First-principles data

Formula; System; Theory; Remark; Result
Si(100)-(2×1) with coadsorbed OH and H (one pair per dimer, all OH along one edge of the dimer row); band of the O-H stretch of OH bonded to Si (4 modes per cell), supercell cross-section 1.2 nm²; DFT-PBEsol; "not checked against measurements; rough, from few k-points"; integrated IR absorption intensity per cell, summed over both in-plane polarisations 280 km/mol
amorphous SiO2 with 4.1 OH per nm²; "band of the rock of CH3 bonded to N (mixed with the antisymmetric Si-O stretch of O bonded to two Si; the 3rd highest in wavenumber of 6 such; 6 modes per cell) at the reacting site after the step O-H* + SiMe2(NMe2)2 → O-SiMe(NMe2)2* + CH4, 1.5 nm² cell"; r2SCAN+rVV10; "not checked against measurements; one small patch, and a learned potential made the glass; the product may have lower forms"; surface-normal component of the infrared intensity per cell 130 km/mol